## Pt₃Cu₂ in No. 166
DFT-r2SCAN results
formation energy: -0.06 eV per atom

## BaPbZr2O6 in Amm2
SCAN results
remark: doubtful
electron effective mass: 0.68 electron masses